First-principles data

GFN1-xTB (tight binding) run on CSi9 (I-4) (remark: without LO-TO splitting) finished: highest optical phonon frequency at Γ = 522 cm^-1